Simulation summary

With HSE06, we obtain for Hf on Si's site next to a vacancy of O in α-quartz SiO2 (P3221) (net spin 0 μB at charge +2 and 1 μB at charge +1, in a metastable form at charge +1) (remark: it has rearranged away from the named sites; one charge is never the lowest (negative U); an unsure charge correction; one vibration describes it poorly; such values missed their lab check) a Huang–Rhys factor on the q = +2 potential energy surface, starting from the q = +1 structure of 57, an effective phonon energy at charge +2, +2/+1 configuration coordinate of 19 meV, a Huang–Rhys factor on the q = +1 potential energy surface, starting from the q = +2 structure of 100, an effective phonon energy at charge +1, +2/+1 configuration coordinate of 19 meV and an emission FWHM at 0 K for hole capture in charge state +1 of 0.48 eV. With HSE06, we obtain for Pd substituting for Hf in monoclinic HfO2 (P21/c) (overall spin moment 1 μB when the defect charge is -3, 0 μB when it is -4) (remark: it has rearranged away from the named sites; a lower electronic state was found; one vibration describes it poorly; such values missed their lab check) a Huang–Rhys factor on the q = -3 potential energy surface, starting from the q = -4 structure of 82, an effective phonon energy at charge -3, -3/-4 configuration coordinate of 21 meV, a Huang–Rhys factor on the q = -4 potential energy surface, starting from the q = -3 structure of 77 and an effective phonon energy at charge -4, -3/-4 configuration coordinate of 22 meV. Calculations on Te substituting for O in β-Ga2O3 (C2/m) (on O bonded to 4 Ga at 2.01 Å on average, magnetization 0 μB per cell at charge +6 and 1 μB per cell at charge +5, not the lowest-energy form at charge +5) with HISS (remark: it has rearranged away from the named sites; the same atoms are lower as another defect; one charge is never the lowest (negative U); an unsure charge correction; one vibration describes it poorly; such values missed their lab check) yield a Huang–Rhys factor on the q = +6 potential energy surface, starting from the q = +5 structure of 40, an effective phonon energy at charge +6, +6/+5 configuration coordinate of 51 meV and an effective phonon energy at charge +5, +6/+5 configuration coordinate of 35 meV. Calculations on Co in an interstitial position in sapphire (Al2O3) (overall spin moment 0 μB when the defect charge is -1, 1 μB when it is -2) with HSE06 (remark: a lower electronic state was found; one vibration describes it poorly; from an extrapolated curve; such values missed their lab check) yield a Huang–Rhys factor on the q = -2 potential energy surface, starting from the q = -1 structure of 65. With DD-r²SCAN, we obtain for Ta substituting for Si in beta-Si3N4 (overall spin moment 1 μB when the defect charge is -2, 0 μB when it is -3) (remark: one vibration describes it poorly; such values missed their lab check) a Huang–Rhys factor on the q = -2 potential energy surface, starting from the q = -3 structure of 32, an effective phonon energy at charge -2, -2/-3 configuration coordinate of 50 meV, a Huang–Rhys factor on the q = -3 potential energy surface, starting from the q = -2 structure of 31, an effective phonon energy at charge -3, -2/-3 configuration coordinate of 42 meV and an emission FWHM at 0 K for hole capture in charge state -3 of 0.44 eV. Calculations on a Zr vacancy defect in monoclinic ZrO2 (P21/c) (overall spin moment 0 μB when the defect charge is 0, 1 μB when it is -1) with HSE06 (remark: a lower electronic state was found; one vibration describes it poorly; from an extrapolated curve; such values missed their lab check) yield a Huang–Rhys factor on the q = -1 potential energy surface, starting from the q = 0 structure of 130. With HISS, we obtain for O in an interstitial position neighboring a Si vacancy in diamond cubic Si (Fd-3m) (overall spin moment 1 μB when the defect charge is +1, 0 μB when it is 0) (remark: a lower electronic state was found; one vibration describes it poorly; from an extrapolated curve; such values missed their lab check) a Huang–Rhys factor on the q = +1 potential energy surface, starting from the q = 0 structure of 43. Calculations on H in an interstitial position neighboring an O vacancy defect in InGaZnO4 (P2/m) (cation-ordered structure, O site coordinated by 3 In + 1 Zn, average distance 2.12 Å, total magnetic moment 1 μB for q = +2 and 0 μB for q = +1, metastable configuration for q = +1) with HSE06 (remark: one charge is never the lowest (negative U); the pair isn't bound at some charges; one vibration describes it poorly; such values missed their lab check) yield a Huang–Rhys factor on the q = +2 potential energy surface, starting from the q = +1 structure of 57, an effective phonon energy at charge +2, +2/+1 configuration coordinate of 19 meV, a Huang–Rhys factor on the q = +1 potential energy surface, starting from the q = +2 structure of 38, an effective phonon energy at charge +1, +2/+1 configuration coordinate of 18 meV and an emission FWHM at 0 K for hole capture in charge state +1 of 0.41 eV.